| crystal | space group | system | theory | result |
|---|---|---|---|---|
| rhombohedral La8As4PSe3 | R-3m | - | SCAN+rVV10 | near-Fermi-level density of states (DOS, window half-width ≈ 0.4 eV) 0.330 states/eV per atom |
| trigonal niobium diboride | P-3m1 | selenium incorporated on the boron sublattice (SeB), 1 in 36 | AM05 | near-Fermi-level density of states (DOS, window half-width ≈ 0.4 eV) 0.394 states/eV per atom |
| orthorhombic CuMnSnSe4 | Imma | neutral manganese vacancy defect (VMn), 28-atom cell | DFT (r2SCAN) | near-Fermi-level density of states (DOS, window half-width ≈ 0.4 eV) 0.410 states/eV per atom; spin polarization ratio near the Fermi energy 39.51 %; total spin magnetic moment of the cell 9.099 μB; maximum spin magnetic moment on a single atom 4.064 μB |
| Cr2MoAu12 | I4/m | - | DFT (LDA) | near-Fermi-level density of states (DOS, window half-width ≈ 0.4 eV) 0.676 states/eV per atom; spin polarization ratio near the Fermi energy 46.94 %; maximum spin magnetic moment on a single atom 3.461 μB |
| trigonal Ga2AlN2P | P3m1 | - | TPSS | near-Fermi-level density of states (DOS, window half-width ≈ 0.4 eV) 0.084 states/eV per atom |
| Mg4IrCu | P4/mmm | neutral Mg-on-Cu antisite, 24-atom cell | DFT (r2SCAN) | near-Fermi-level density of states (DOS, window half-width ≈ 0.4 eV) 0.263 states/eV per atom |
| SrAl | Cmcm | neutral Al-on-Sr antisite, 32-atom cell | optB88-vdW | near-Fermi-level density of states (DOS, window half-width ≈ 0.4 eV) 0.654 states/eV per atom |
| cubic CuZnBi | F-43m | neutral zinc on the bismuth site (ZnBi), 24-atom cell | hybrid DFT (HSE06) | near-Fermi-level density of states (DOS, window half-width ≈ 0.4 eV) 0.289 states/eV per atom |